First-principles data

diamond cubic silicon, In-vacancy complex, charge 0, spin 1/2, about C2h symmetry, nucleus: In with 6 Si at 2.85 to 2.87 Å, part of the defect, 2.85 Å from the atom with the most spin | r²SCAN on HSE06 geometries (remark: sensitive to the k-mesh) | net spin on the atom (in its Voronoi cell) -0.012 electrons
4H-SiC [P63mc], interstitial Ti, 4H polytype, charge +2, spin 1, about C3v symmetry, nucleus: Si with 4 C at 1.88 Å, 3.95 Å from the atom with the most spin, mean of 3 alike | HSE06 | net spin on the atom (in its Voronoi cell) 0.009 electrons | net s spin on the atom (in its PAW sphere) -0.001 electrons | net p spin on the atom (in its PAW sphere) -0.003 electrons | net d spin on the atom (in its PAW sphere) 0.005 electrons
β-silicon nitride [P63/m, no. 176], defect pair of the O interstitial and N-site O, charge 0, spin 1/2, on the N site with 3 Si at a mean 1.73 Å, about Cs symmetry, nucleus: Si with 4 N at 1.73 to 1.77 Å, 2.49 Å from the atom with the most spin | PBEsol on HSE06 geometries | net spin on the atom (in its Voronoi cell) -0.002 electrons
monoclinic hafnium oxide [P21/c, no. 14], Hf-site Au, charge +2, spin 1/2, about C1 symmetry, nucleus: Au with 6 O at 1.96 to 2.07 Å, part of the defect, 2.86 Å from the atom with the most spin | DD-PBE0 on HSE06 geometries | net spin on the atom (in its Voronoi cell) -0.002 electrons